Computed values

[Boltzmann equation in r2SCAN, with Ge's mass set to 264.7] AgInGeSe4 (I-4), temperature: 300, mass of: Ge, mass: 264.7: coherence fraction κC/(κP + κC) at 300 K from r2SCAN BTE calculations with one element's mass modified = 2.24 %, r2SCAN BTE 4ph share of heat-carrying phonon scattering at T = 300 K with mass substitution on one element = 19.0 %, κ-weighted median phonon MFP at 300 K with mass substitution on one element (Boltzmann transport, r2SCAN meta-GGA) = 62.9 nm, BTE-calculated LTC along the a axis at 300 K using r2SCAN with one element assigned a different mass = 2.43 W m⁻¹ K⁻¹, b-axis lattice thermal conductivity at 300 K (BTE, r2SCAN) with the atomic mass of one element changed = 2.43 W m⁻¹ K⁻¹, c-axis lattice thermal conductivity at 300 K from the Boltzmann transport equation in r2SCAN with the atomic mass of one element altered = 2.46 W m⁻¹ K⁻¹
[Boltzmann equation in r2SCAN, with Be's mass set to 112.4] Cd₄BeTe₅ (I-4), temperature: 300, grain: 20, mass of: Be, mass: 112.4: coherence fraction κC/(κP + κC) at 300 K from r2SCAN BTE calculations with one element's mass modified = 2.71 %, r2SCAN BTE 4ph share of heat-carrying phonon scattering at T = 300 K with mass substitution on one element = 16.1 %, κ-weighted median phonon MFP at 300 K with mass substitution on one element (Boltzmann transport, r2SCAN meta-GGA) = 168.3 nm, BTE-calculated LTC along the a axis at 300 K using r2SCAN with one element assigned a different mass = 4.39 W m⁻¹ K⁻¹, b-axis lattice thermal conductivity at 300 K (BTE, r2SCAN) with the atomic mass of one element changed = 4.39 W m⁻¹ K⁻¹, c-axis lattice thermal conductivity at 300 K from the Boltzmann transport equation in r2SCAN with the atomic mass of one element altered = 4.05 W m⁻¹ K⁻¹